Relaxed structures from a DFT study of these cases:
- P on Si's site with added H near the interface of nitrided SiO2 on the polar faces of 4H-SiC
- P on Si's site near the interface of nitrided SiO2 on the polar faces of 4H-SiC

They can include metastable forms and reference structures, such as a clean host or a free molecule. Learned potentials proposed many of the starting structures, and made any amorphous part.

A periodic cell (C83H3N13O62PSi121, net moment 1 μB), relaxed in HSE06:
283
Lattice="11.0972 0 0 -0.4268 11.089 0 -0.4669 -0.38 26.8402" pbc="T T T"
C 7.988 0.706 0.553
C 2.028 2.066 0.729
C 3.286 7.297 0.7
C 0.202 7.95 0.689
C 10.128 2.945 0.816
C 6.334 6.525 0.762
N 5.005 1.383 0.942
C 1.213 5.065 0.88
N 8.371 8.792 0.905
N 5.404 9.572 0.886
N 10.542 10.975 0.914
N 7.093 3.615 0.988
N 4.192 4.29 0.992
N 9.245 5.83 1.026
N 2.448 10.254 0.958
Si 9.728 1.139 1.321
Si 5.024 7.86 1.3
Si 1.99 8.555 1.342
Si 10.043 9.292 1.308
Si 7.101 10.013 1.269
Si 1.575 0.329 1.372
Si 6.681 1.908 1.361
Si 3.759 2.595 1.378
Si 0.764 3.338 1.438
Si 8.773 4.142 1.446
Si 2.944 5.523 1.439
Si 8.043 7.082 1.418
Si 4.138 10.764 1.378
Si 5.84 4.785 1.45
Si -0.163 6.255 1.479
C 9.68 1.139 3.222
C 4.99 7.78 3.211
C 1.989 8.502 3.236
C 10.122 9.243 3.217
C 7.126 10.035 3.195
C 1.575 0.384 3.257
C 6.708 1.862 3.25
C 3.711 2.598 3.269
C 0.744 3.341 3.302
C 8.827 4.095 3.31
C 5.853 4.836 3.314
C 2.88 5.571 3.304
C -0.123 6.294 3.327
C 7.974 7.064 3.29
C 4.14 10.739 3.261
Si 6.275 0.147 3.885
Si 3.285 0.876 3.894
Si 0.296 1.611 3.886
Si 8.403 2.359 3.895
Si 5.426 3.096 3.904
Si 2.452 3.836 3.918
Si 10.543 4.568 3.927
Si 7.553 5.336 3.931
Si 4.58 6.07 3.915
Si 1.587 6.792 3.913
Si 9.685 7.543 3.911
Si 6.695 8.305 3.869
Si 3.706 9.012 3.87
Si 0.718 9.743 3.874
Si 8.834 10.492 3.851
C 6.275 0.145 5.783
C 3.289 0.88 5.783
C 0.295 1.614 5.772
C 8.406 2.359 5.785
C 5.432 3.101 5.79
C 2.445 3.841 5.799
C 10.542 4.577 5.802
C 7.552 5.332 5.81
C 4.576 6.071 5.801
C 1.583 6.794 5.8
C 9.682 7.541 5.794
C 6.69 8.29 5.776
C 3.707 9.01 5.775
C 0.722 9.739 5.767
C 8.831 10.485 5.755
Si 1.577 0.376 6.377
Si 9.684 1.118 6.385
Si 6.703 1.866 6.418
Si 3.729 2.607 6.402
Si 0.729 3.343 6.398
Si 8.828 4.091 6.406
Si 5.847 4.831 6.425
Si 2.872 5.57 6.418
Si -0.133 6.31 6.41
Si 7.973 7.058 6.421
Si 4.989 7.792 6.421
Si 2.002 8.516 6.414
Si 10.112 9.261 6.402
Si 7.124 10.006 6.409
Si 4.14 10.737 6.405
C 1.58 0.371 8.25
C 9.683 1.114 8.261
C 6.702 1.869 8.309
C 3.736 2.612 8.278
C 0.728 3.347 8.275
C 8.822 4.097 8.278
C 5.841 4.83 8.314
C 2.872 5.57 8.298
C -0.138 6.315 8.287
C 7.975 7.055 8.314
C 4.985 7.788 8.314
C 1.998 8.515 8.307
C 10.114 9.262 8.292
C 7.121 10.003 8.305
C 4.139 10.738 8.3
Si 2.031 2.091 8.836
Si -0.123 -0.1 8.89
Si 7.985 0.637 8.933
Si 4.992 1.374 8.939
Si 10.089 2.845 8.857
Si 7.125 3.601 8.935
Si 4.136 4.332 8.95
Si 1.157 5.099 8.889
Si 9.261 5.813 8.931
Si 6.265 6.557 8.946
Si 0.287 8.03 8.945
Si 8.409 8.783 8.94
Si 2.429 10.24 8.912
Si 3.28 7.29 8.957
Si 5.412 9.507 8.95
C 2.038 2.045 10.692
C 10.083 2.843 10.707
C -0.075 -0.081 10.791
C 8 0.641 10.83
C 4.987 1.375 10.84
C 7.132 3.606 10.827
C 1.159 5.099 10.752
C 9.265 5.811 10.829
C 6.265 6.558 10.84
C 8.418 8.801 10.836
C 2.393 10.263 10.819
C 4.128 4.326 10.86
C 3.264 7.294 10.866
C 0.274 8.024 10.854
C 5.393 9.503 10.855
Si 0.725 3.324 11.155
P 1.591 0.412 11.388
Si 9.723 1.159 11.443
Si 6.702 1.881 11.444
Si 8.86 4.073 11.433
Si 7.987 7.06 11.437
Si 3.694 2.593 11.488
Si 5.855 4.828 11.478
Si 2.833 5.551 11.494
Si -0.127 6.28 11.486
Si 4.974 7.765 11.5
Si 1.962 8.515 11.504
Si 10.131 9.29 11.49
Si 7.112 10.014 11.461
Si 4.12 10.749 11.489
C 0.741 3.289 12.88
C 9.738 1.177 13.332
C 6.681 1.892 13.312
C 8.9 4.057 13.345
C 7.994 7.067 13.3
C 7.104 10.021 13.345
C 3.668 2.605 13.403
C 5.895 4.837 13.385
C 2.815 5.513 13.422
C -0.135 6.257 13.427
C 4.958 7.732 13.418
C 1.946 8.511 13.391
C 10.121 9.324 13.4
C 4.104 10.729 13.387
Si 8.413 2.362 13.917
Si 2.198 3.748 13.896
Si -0.373 4.389 13.881
Si 7.656 5.334 13.915
Si 3.665 8.988 13.949
Si 8.81 10.562 13.944
Si 6.25 0.173 13.959
C 1.548 0.445 14.016
Si 0.356 1.847 13.993
Si 5.419 3.134 13.996
Si 9.675 7.587 13.961
Si 6.693 8.273 13.969
Si 3.311 0.899 14.136
Si 4.544 5.968 14.052
Si 1.552 6.733 14.088
Si 0.705 9.759 14.178
C 0.705 3.381 15.194
H 6.71 8.266 15.449
O 7.938 5.444 15.529
O 8.427 2.195 15.556
O 3.467 8.903 15.57
O 8.588 10.739 15.581
N 6.352 0.426 15.698
O 3.736 1.003 15.725
O 4.545 5.677 15.69
N 9.502 7.748 15.677
N 5.43 3.132 15.755
N 1.62 6.74 15.871
N 0.728 9.336 15.892
Si 7.972 0.761 16.19
Si 5.152 1.504 16.333
H 0.687 3.394 16.281
Si 2.129 8.371 16.32
Si 8.98 6.292 16.428
Si 5.02 4.508 16.733
O 10.338 5.405 16.706
Si -0.629 8.713 16.746
Si 0.596 6.201 17.188
O 6.113 5.191 17.724
O 7.96 0.878 17.769
O 3.926 3.925 17.825
O 8.228 6.749 17.752
O 0.006 7.611 17.764
O 2.608 8.331 17.84
O 9.756 9.637 17.867
O 5.029 1.574 17.951
Si 6.883 6.351 18.532
O 1.149 5.603 18.618
O 5.983 7.686 18.694
O 0.309 0.617 18.801
Si 4.03 2.592 18.755
O 2.57 1.926 18.916
Si 10.023 10.46 19.225
Si 7.642 0.392 19.267
O 6.055 10.342 19.31
Si 2.486 8.808 19.36
O 2.079 10.369 19.351
Si 1.753 0.701 19.532
Si 5.555 8.846 19.738
O 9.025 -0.217 19.793
O 7.441 5.813 19.941
Si 0.684 6.346 20.027
O 3.967 8.769 19.992
O 7.407 1.73 20.135
O 10.144 6.198 20.133
O 1.447 7.799 20.101
O 4.593 2.828 20.241
O -0.37 9.815 20.574
Si 8.805 5.508 20.756
O 8.921 3.881 20.857
O 1.452 0.857 21.131
O 6.242 8.468 21.142
Si 7.91 2.704 21.336
O 1.185 5.636 21.402
Si 5.12 2.624 21.75
Si 0.225 10.698 21.82
O 6.542 3.386 21.894
O 5.431 1.084 22.165
O 8.569 6.109 22.229
O 7.643 10.41 22.168
O 8.632 1.838 22.5
Si 6.632 9.21 22.503
O 10.549 0.102 22.759
O 3.994 3.127 22.775
O 1.267 9.938 22.802
Si 8.989 0.341 23.001
Si 1.289 5.773 23.002
O 5.345 9.825 23.251
O 7.346 8.151 23.443
Si 5.295 0.243 23.54
Si 7.732 6.599 23.496
O 2.333 6.916 23.455
O 1.836 4.369 23.553
O 6.397 5.705 23.686
O -0.096 6.115 23.751
O 3.74 0.213 23.892
Si 3.188 3.669 24.05
Si 2.039 10.368 24.164
O 8.64 0.026 24.569
O 4.578 7.324 24.68
O 6.156 0.87 24.781
O 4.195 4.693 24.793
Si 5.289 5.875 24.837
O 8.639 6.533 24.811
Si 2.983 7.526 24.792
O 2.55 9.056 24.929
O 1.518 0.147 25.134
O 2.653 2.545 25.083
Si 10.125 6.052 25.107
O -0.046 2.174 25.23
O 8.28 2.37 25.364
Si 7.614 0.868 25.515
O 9.98 4.476 25.489
Si 1.43 1.664 25.693
Si 9.739 2.917 25.839
O 2.542 6.72 26.137
O -0.298 7.145 26.138
O 6.104 5.891 26.223
H 0.787 4.691 26.631

A periodic cell (C83H3N13O62PSi121, charge -1), relaxed in HSE06:
283
Lattice="11.0972 0 0 -0.4268 11.089 0 -0.4669 -0.38 26.8402" pbc="T T T"
C 7.989 0.709 0.547
C 2.027 2.069 0.725
C 3.285 7.299 0.696
C 0.202 7.954 0.684
C 10.128 2.948 0.811
C 6.333 6.529 0.76
N 5.004 1.386 0.934
C 1.213 5.069 0.873
N 8.37 8.795 0.899
N 5.403 9.574 0.88
N 10.541 10.978 0.907
N 7.092 3.619 0.981
N 4.192 4.294 0.986
N 9.244 5.834 1.019
N 2.448 10.258 0.952
Si 9.727 1.142 1.319
Si 5.023 7.864 1.301
Si 1.99 8.558 1.339
Si 10.042 9.296 1.306
Si 7.101 10.015 1.267
Si 1.575 0.331 1.37
Si 6.68 1.912 1.357
Si 3.759 2.599 1.376
Si 0.763 3.342 1.436
Si 8.771 4.146 1.444
Si 5.839 4.788 1.448
Si 2.944 5.526 1.437
Si 8.042 7.086 1.417
Si 4.137 10.767 1.376
Si -0.164 6.259 1.475
C 9.678 1.143 3.215
C 6.708 1.866 3.242
C 4.989 7.783 3.208
C 1.989 8.504 3.23
C 10.121 9.247 3.211
C 7.125 10.039 3.189
C 1.575 0.388 3.25
C 3.711 2.602 3.263
C 0.743 3.345 3.296
C 8.825 4.099 3.304
C 5.852 4.841 3.308
C 2.88 5.575 3.299
C -0.124 6.298 3.32
C 7.973 7.067 3.285
C 4.14 10.742 3.254
Si 6.275 0.151 3.883
Si 3.285 0.879 3.892
Si 0.295 1.615 3.883
Si 8.402 2.363 3.893
Si 5.427 3.1 3.902
Si 2.451 3.84 3.917
Si 10.541 4.573 3.924
Si 7.552 5.34 3.931
Si 4.579 6.074 3.916
Si 1.587 6.794 3.912
Si 9.684 7.546 3.909
Si 6.694 8.309 3.87
Si 3.705 9.015 3.87
Si 0.718 9.746 3.872
Si 8.833 10.495 3.85
C 8.83 10.489 5.749
C 6.276 0.149 5.777
C 3.289 0.884 5.774
C 0.294 1.618 5.763
C 8.404 2.363 5.778
C 5.434 3.106 5.782
C 2.445 3.845 5.793
C 10.539 4.582 5.794
C 7.55 5.337 5.806
C 4.575 6.075 5.798
C 1.582 6.796 5.793
C 9.681 7.543 5.787
C 6.689 8.294 5.773
C 3.706 9.014 5.77
C 0.721 9.742 5.758
Si 1.577 0.379 6.375
Si 9.683 1.123 6.384
Si 6.702 1.87 6.42
Si 3.731 2.61 6.399
Si 0.726 3.348 6.393
Si 8.827 4.095 6.407
Si 5.846 4.835 6.428
Si 2.87 5.572 6.421
Si -0.134 6.313 6.411
Si 7.973 7.062 6.424
Si 4.987 7.797 6.425
Si 1.999 8.519 6.412
Si 10.112 9.263 6.401
Si 7.124 10.01 6.412
Si 4.141 10.743 6.406
C 1.58 0.374 8.238
C 9.681 1.12 8.251
C 6.7 1.872 8.308
C 3.741 2.615 8.264
C 0.723 3.353 8.258
C 8.82 4.101 8.275
C 5.839 4.834 8.312
C 2.871 5.573 8.297
C -0.139 6.319 8.284
C 7.973 7.06 8.312
C 4.983 7.794 8.314
C 1.995 8.515 8.295
C 10.113 9.263 8.281
C 7.12 10.007 8.304
C 4.141 10.744 8.29
Si 2.032 2.1 8.823
Si -0.125 -0.097 8.887
Si 7.987 0.642 8.938
Si 4.987 1.377 8.945
Si 10.091 2.848 8.857
Si 7.124 3.603 8.938
Si 1.155 5.099 8.891
Si 9.26 5.817 8.932
Si 6.263 6.562 8.949
Si 0.287 8.036 8.946
Si 8.411 8.789 8.945
Si 2.431 10.24 8.909
Si 4.133 4.331 8.954
Si 3.275 7.296 8.962
Si 5.408 9.515 8.958
C 2.042 2.063 10.655
C 10.084 2.847 10.702
C -0.082 -0.08 10.764
C 8 0.647 10.831
C 4.981 1.377 10.845
C 7.13 3.608 10.826
C 1.155 5.1 10.751
C 9.263 5.815 10.826
C 6.263 6.562 10.84
C 8.42 8.806 10.839
C 2.401 10.258 10.789
C 4.126 4.326 10.862
C 3.259 7.299 10.866
C 0.274 8.031 10.851
C 5.39 9.512 10.862
Si 0.732 3.316 11.161
P 1.597 0.425 11.392
Si 9.736 1.157 11.446
Si 6.697 1.882 11.449
Si 8.862 4.073 11.432
Si 7.987 7.066 11.439
Si 3.675 2.588 11.501
Si 5.85 4.829 11.476
Si 2.831 5.555 11.493
Si -0.127 6.288 11.483
Si 4.97 7.772 11.502
Si 1.961 8.533 11.511
Si 10.14 9.307 11.496
Si 7.112 10.021 11.466
Si 4.1 10.753 11.507
C 0.742 3.267 12.885
C 9.746 1.179 13.332
C 6.68 1.894 13.316
C 8.898 4.059 13.34
C 7.994 7.069 13.302
C 7.102 10.027 13.35
C 3.653 2.596 13.427
C 5.889 4.837 13.379
C 2.813 5.519 13.415
C -0.139 6.26 13.416
C 4.956 7.736 13.416
C 1.936 8.528 13.405
C 10.131 9.332 13.412
C 4.077 10.738 13.417
Si 8.423 2.359 13.911
Si 2.19 3.753 13.898
Si -0.368 4.386 13.871
Si 7.651 5.332 13.908
Si 8.821 10.567 13.942
Si 6.239 0.175 13.966
Si 5.409 3.13 13.994
Si 4.539 5.972 14.042
Si 9.681 7.594 13.962
Si 6.691 8.277 13.966
Si 3.655 8.989 13.958
Si 0.386 1.825 14.055
Si 1.544 6.734 14.081
Si 3.244 0.895 14.229
Si 0.709 9.819 14.243
C 1.512 0.472 14.327
C 0.703 3.431 15.195
H 6.707 8.267 15.447
O 7.914 5.435 15.529
O 8.45 2.199 15.554
O 3.472 8.854 15.583
O 8.611 10.73 15.585
N 6.389 0.429 15.707
O 4.546 5.681 15.685
N 9.5 7.724 15.684
O 3.803 1.021 15.781
N 5.468 3.148 15.757
N 1.614 6.684 15.874
N 0.734 9.254 15.93
Si 8.008 0.761 16.183
Si 5.214 1.523 16.348
H 0.69 3.463 16.281
Si 2.134 8.31 16.326
Si 8.966 6.272 16.424
Si 5.02 4.51 16.723
O 10.307 5.371 16.724
Si -0.622 8.665 16.766
Si 0.583 6.151 17.182
O 6.093 5.191 17.74
O 7.999 0.88 17.768
O 3.92 3.917 17.81
O 8.217 6.738 17.751
O -0.007 7.552 17.79
O 2.631 8.241 17.846
O 9.759 9.594 17.889
O 5.107 1.608 17.974
Si 6.873 6.352 18.53
O 1.14 5.557 18.621
Si 4.046 2.588 18.738
O 5.976 7.69 18.694
O 0.299 0.606 18.807
O 2.602 1.88 18.885
Si 10.021 10.441 19.226
Si 7.651 0.389 19.252
Si 2.488 8.77 19.343
O 2.055 10.323 19.298
O 6.055 10.347 19.297
Si 1.764 0.669 19.497
Si 5.551 8.854 19.729
O 9.022 -0.233 19.798
O 7.429 5.82 19.947
Si 0.678 6.326 20.012
O 3.965 8.779 19.996
O 7.408 1.721 20.134
O 10.138 6.191 20.137
O 1.453 7.771 20.105
O 4.569 2.843 20.243
O -0.372 9.804 20.583
Si 8.796 5.506 20.751
O 8.911 3.879 20.851
O 1.492 0.828 21.105
O 6.246 8.481 21.132
Si 7.903 2.7 21.329
O 1.174 5.618 21.399
Si 5.108 2.627 21.74
Si 0.238 10.698 21.809
O 6.535 3.381 21.887
O 5.417 1.085 22.157
O 8.565 6.1 22.229
O 7.662 10.404 22.179
O 8.625 1.841 22.5
Si 6.637 9.212 22.496
O 10.566 0.131 22.743
O 3.991 3.13 22.777
O 1.266 9.937 22.807
Si 9.003 0.348 22.999
Si 1.281 5.771 22.994
O 5.35 9.829 23.242
O 2.325 6.916 23.448
O 7.335 8.143 23.439
Si 5.297 0.245 23.533
Si 7.728 6.594 23.493
O 1.831 4.373 23.559
O 6.395 5.698 23.686
O -0.101 6.118 23.747
O 3.745 0.21 23.899
Si 3.185 3.672 24.051
Si 2.04 10.369 24.165
O 8.66 0.036 24.57
O 4.573 7.323 24.662
O 6.168 0.871 24.768
O 4.192 4.693 24.794
Si 5.285 5.876 24.834
O 8.636 6.535 24.809
Si 2.978 7.524 24.784
O 2.548 9.054 24.927
O 1.517 0.149 25.132
O 2.652 2.545 25.081
Si 10.123 6.056 25.105
O -0.046 2.178 25.226
O 8.28 2.376 25.359
Si 7.622 0.871 25.511
O 9.98 4.478 25.482
Si 1.429 1.666 25.694
Si 9.74 2.921 25.838
O 2.545 6.718 26.131
O -0.299 7.15 26.131
O 6.101 5.902 26.218
H 0.788 4.694 26.624

A periodic cell (C83H3N13O62PSi121, net moment 1 μB), relaxed in HSE06:
283
Lattice="11.0972 0 0 -0.4268 11.089 0 -0.4669 -0.38 26.8402" pbc="T T T"
C 7.991 0.699 0.562
C 2.034 2.06 0.73
C 3.29 7.29 0.705
C 0.206 7.943 0.694
C 10.133 2.938 0.82
C 6.338 6.515 0.766
N 5.01 1.376 0.95
C 1.217 5.058 0.885
N 8.376 8.785 0.912
N 5.408 9.565 0.893
N 10.547 10.968 0.92
N 7.098 3.606 0.996
N 4.197 4.283 0.997
N 9.249 5.822 1.031
N 2.453 10.247 0.964
Si 9.733 1.132 1.328
Si 5.029 7.853 1.305
Si 1.994 8.548 1.348
Si 10.048 9.286 1.315
Si 7.106 10.006 1.277
Si 1.581 0.323 1.377
Si 6.685 1.901 1.372
Si 3.764 2.587 1.384
Si 0.769 3.331 1.443
Si 2.948 5.515 1.444
Si 8.048 7.075 1.423
Si 4.142 10.757 1.385
Si 8.778 4.134 1.454
Si 5.845 4.776 1.457
Si -0.159 6.248 1.485
C 9.686 1.132 3.229
C 4.995 7.772 3.216
C 1.994 8.495 3.243
C 10.128 9.237 3.225
C 7.131 10.028 3.203
C 1.581 0.378 3.264
C 6.713 1.854 3.261
C 3.716 2.59 3.276
C 0.749 3.333 3.308
C 8.833 4.086 3.318
C 5.859 4.827 3.32
C 2.885 5.563 3.309
C -0.118 6.287 3.334
C 7.98 7.055 3.295
C 4.144 10.732 3.268
Si 6.279 0.139 3.893
Si 3.29 0.869 3.904
Si 0.302 1.603 3.895
Si 8.411 2.35 3.904
Si 5.429 3.088 3.913
Si 2.457 3.828 3.925
Si 10.549 4.56 3.934
Si 7.559 5.327 3.936
Si 4.586 6.062 3.919
Si 1.593 6.785 3.919
Si 9.691 7.538 3.919
Si 6.701 8.297 3.874
Si 3.711 9.004 3.876
Si 0.724 9.737 3.883
Si 8.841 10.485 3.859
C 6.277 0.136 5.792
C 3.293 0.872 5.796
C 0.302 1.606 5.785
C 8.416 2.348 5.795
C 5.434 3.091 5.801
C 2.45 3.833 5.806
C 10.55 4.568 5.81
C 7.559 5.324 5.814
C 4.583 6.062 5.803
C 1.59 6.788 5.806
C 9.69 7.538 5.804
C 6.697 8.281 5.779
C 3.713 9.002 5.781
C 0.729 9.734 5.779
C 8.839 10.478 5.764
Si 1.584 0.369 6.395
Si 9.694 1.107 6.4
Si 6.71 1.858 6.422
Si 3.729 2.599 6.419
Si 0.738 3.335 6.408
Si 8.836 4.083 6.412
Si 5.854 4.823 6.429
Si 2.879 5.562 6.42
Si -0.126 6.303 6.415
Si 7.981 7.05 6.425
Si 4.997 7.783 6.423
Si 2.01 8.51 6.422
Si 10.121 9.259 6.418
Si 7.13 9.997 6.411
Si 4.143 10.727 6.418
C 1.589 0.365 8.275
C 9.698 1.101 8.283
C 6.711 1.861 8.308
C 3.731 2.601 8.301
C 0.738 3.335 8.289
C 8.83 4.089 8.283
C 5.849 4.821 8.315
C 2.881 5.562 8.297
C -0.13 6.308 8.291
C 7.984 7.047 8.317
C 4.995 7.778 8.312
C 2.007 8.51 8.319
C 10.125 9.265 8.316
C 7.129 9.994 8.303
C 4.139 10.725 8.316
Si -0.1 -0.101 8.939
Si 7.992 0.626 8.935
Si 5.003 1.366 8.941
Si 2.029 2.076 8.88
Si 10.095 2.839 8.866
Si 7.133 3.593 8.938
Si 1.167 5.094 8.891
Si 9.271 5.805 8.935
Si 6.274 6.547 8.947
Si 8.415 8.776 8.941
Si 2.426 10.233 8.941
Si 4.145 4.327 8.955
Si 3.291 7.28 8.956
Si 0.295 8.02 8.953
Si 5.422 9.494 8.95
C 10.086 2.838 10.714
C 8.009 0.628 10.827
C 5.007 1.368 10.826
C 2.034 2.029 10.76
C 7.141 3.599 10.829
C 1.171 5.1 10.751
C 9.275 5.801 10.834
C 6.278 6.548 10.839
C 8.425 8.793 10.831
C 5.405 9.49 10.845
C -0.024 -0.073 10.867
C 4.14 4.32 10.857
C 3.281 7.278 10.859
C 0.282 8.014 10.859
C 2.392 10.245 10.865
Si 0.723 3.334 11.151
Si 9.724 1.154 11.445
Si 6.713 1.873 11.439
Si 8.866 4.065 11.441
Si 7.997 7.053 11.434
P 1.677 0.415 11.527
Si 3.712 2.574 11.48
Si 5.864 4.819 11.479
Si 2.846 5.541 11.494
Si -0.118 6.27 11.493
Si 4.987 7.755 11.493
Si 1.977 8.486 11.49
Si 10.136 9.281 11.483
Si 7.118 10.003 11.453
Si 4.132 10.749 11.473
C 0.734 3.322 12.873
C 9.721 1.174 13.329
C 6.681 1.883 13.305
C 8 7.062 13.296
C 7.112 10.01 13.334
C 4.144 10.701 13.348
C 1.586 0.418 13.427
C 3.689 2.628 13.371
C 8.904 4.051 13.357
C 5.908 4.831 13.391
C 2.822 5.504 13.423
C -0.127 6.249 13.441
C 4.969 7.717 13.41
C 1.966 8.486 13.369
C 10.111 9.313 13.381
Si 6.255 0.157 13.941
Si 3.349 0.894 13.944
Si 0.345 1.83 13.9
Si 8.402 2.358 13.917
Si 2.215 3.736 13.887
Si -0.373 4.379 13.898
Si 7.666 5.335 13.919
Si 9.678 7.582 13.95
Si 3.689 8.979 13.925
Si 8.803 10.559 13.944
Si 5.421 3.13 13.989
Si 6.699 8.266 13.963
Si 4.551 5.958 14.051
Si 1.566 6.731 14.079
Si 0.708 9.74 14.057
C 0.746 3.29 15.184
H 6.713 8.262 15.443
O 7.961 5.465 15.53
O 3.49 8.934 15.546
O 3.624 0.966 15.584
O 8.381 2.191 15.556
O 8.535 10.742 15.574
N 6.288 0.413 15.68
N 5.367 3.1 15.748
O 4.55 5.672 15.691
N 9.511 7.787 15.662
N 0.745 9.438 15.8
N 1.63 6.8 15.857
Si 7.907 0.76 16.183
Si 5.03 1.46 16.269
H 0.731 3.259 16.272
Si 2.133 8.441 16.28
Si 8.99 6.333 16.425
Si 5.012 4.492 16.729
O 10.359 5.457 16.698
Si -0.612 8.789 16.686
Si 0.609 6.268 17.174
O 6.125 5.177 17.702
O 8.218 6.783 17.741
O 0.033 7.697 17.711
O 7.902 0.871 17.761
O 3.928 3.931 17.84
O 2.581 8.443 17.809
O 9.793 9.711 17.817
O 4.869 1.503 17.885
Si 6.876 6.35 18.517
O 1.153 5.668 18.603
Si 3.987 2.579 18.744
O 5.955 7.67 18.699
O 0.263 0.676 18.841
O 2.499 1.998 18.958
Si 10.01 10.481 19.215
Si 7.613 0.373 19.259
Si 2.456 8.866 19.346
O 6.017 10.336 19.304
O 2.054 10.43 19.369
Si 1.71 0.752 19.569
Si 5.524 8.839 19.734
O 8.986 -0.272 19.764
O 7.445 5.808 19.921
Si 0.679 6.383 20.021
O 3.934 8.783 19.976
O 7.412 1.714 20.132
O 10.141 6.207 20.119
O 1.42 7.846 20.078
O 4.615 2.764 20.213
O -0.383 9.835 20.564
Si 8.805 5.505 20.743
O 8.92 3.877 20.844
O 6.202 8.469 21.143
O 1.419 0.88 21.17
Si 7.911 2.698 21.326
O 1.19 5.677 21.393
Si 5.123 2.602 21.734
Si 0.207 10.697 21.83
O 6.539 3.378 21.875
O 5.443 1.071 22.175
O 8.567 6.1 22.217
O 7.619 10.411 22.16
O 8.632 1.834 22.495
Si 6.615 9.205 22.501
O 3.99 3.116 22.748
O 10.526 0.073 22.775
O 1.257 9.932 22.801
Si 8.968 0.333 23.003
Si 1.293 5.78 22.997
O 5.341 9.817 23.275
O 7.346 8.143 23.425
O 1.841 4.367 23.521
Si 7.735 6.593 23.488
O 2.338 6.917 23.46
Si 5.292 0.237 23.552
O 6.402 5.697 23.687
O -0.09 6.108 23.753
O 3.733 0.212 23.884
Si 3.188 3.661 24.028
Si 2.035 10.363 24.161
O 8.617 0.017 24.568
O 4.583 7.315 24.684
O 6.143 0.871 24.797
O 4.196 4.682 24.773
Si 5.292 5.863 24.836
O 8.645 6.533 24.802
Si 2.989 7.524 24.797
O 2.555 9.055 24.927
O 1.517 0.142 25.134
O 2.646 2.545 25.067
Si 10.128 6.047 25.108
O -0.046 2.169 25.233
O 8.281 2.362 25.369
Si 7.606 0.865 25.525
O 9.979 4.471 25.49
Si 1.432 1.661 25.691
Si 9.74 2.912 25.844
O 2.546 6.718 26.141
O -0.297 7.138 26.142
O 6.101 5.873 26.226
H 0.789 4.684 26.636
